{"compound": "α-cristobalite SiO2(101) with 4.9 single silanols per nm²", "system": "surface O atom (bonded to Si; accepting an H bond from N, accepting 2 H bonds from O; level with the adsorbate-free surface's top heavy atom) beside reacted N,N'-diisopropyl-N'',N''-dimethylguanidine (turned into C9H22N3 (with H from the slab, with no bond to the surface)), coverage 0.61 per nm²", "method": "r2SCAN on r2SCAN+rVV10 geometries", "remark": "other products may be lower", "O Bader charge (ground state) [e]": -1.54, "Bader charge on O in the core-hole state, including the charge of the hole [e]": -0.86}
{"compound": "monoclinic HfO2", "space_group": "P21/c", "system": "N on O's site next to a vacancy of O, charge -1, on the O site with 4 Hf at 2.14 to 2.25 Å", "method": "r2SCAN", "net Bader charge of one oxygen atom located 5.3 Å from the centre of the defect [e]": -1.30}
{"compound": "amorphous Al2O3 bearing 7.2 OH groups per square nanometer", "system": "O atom (bonded to C, and to Al of the surface) of intact adsorbed HCOOH, surface concentration Γ = 0.90 nm⁻²", "method": "r2SCAN on r2SCAN+rVV10 geometries", "remark": "one small patch, and a learned potential made the glass; the surface is metastable, as it has a lower form; at best metastable, as a reacted form is lower", "O Bader charge (ground state) [e]": -1.28, "Bader charge on O in the core-hole state, including the charge of the hole [e]": -0.73, "adsorbate Bader electron gain in the core-hole state (overstates charge transfer)": 0.12}